DFT results

[DFT-r2SCAN] FMnSbSr [P4/nmm, no. 129] (remark: without scattering by spins): phononic thermal conductivity κ_ph parallel to the crystallographic a axis at 300 K from the BTE at the r2SCAN level = 4.31 W m⁻¹ K⁻¹, lattice thermal conductivity along the b axis at 300 K (BTE, r2SCAN) = 4.31 W m⁻¹ K⁻¹, c-axis phonon thermal conductivity κ_ph at T = 300 K (Boltzmann transport equation, r²SCAN meta-GGA) = 2.92 W m⁻¹ K⁻¹, κ_L (avg., isotopically pure, 300 K, r2SCAN-BTE) = 3.86 W m⁻¹ K⁻¹, phonon thermal conductivity κ_ph in the direction where it is highest, from the Boltzmann equation with r2SCAN at 300 K = 4.31 W m⁻¹ K⁻¹
[DFT-r2SCAN] AgCdCuS4Si [I-4, no. 82]: phononic thermal conductivity κ_ph parallel to the crystallographic a axis at 300 K from the BTE at the r2SCAN level = 1.78 W m⁻¹ K⁻¹, lattice thermal conductivity along the b axis at 300 K (BTE, r2SCAN) = 1.78 W m⁻¹ K⁻¹, c-axis phonon thermal conductivity κ_ph at T = 300 K (Boltzmann transport equation, r²SCAN meta-GGA) = 1.28 W m⁻¹ K⁻¹, phonon mean free path at 50% cumulative lattice thermal conductivity at 300 K (BTE, r2SCAN) = 50.8 nm, κ_L (avg., isotopically pure, 300 K, r2SCAN-BTE) = 1.62 W m⁻¹ K⁻¹, r2SCAN BTE 4ph share of heat-carrying phonon scattering at T = 300 K = 22.2 %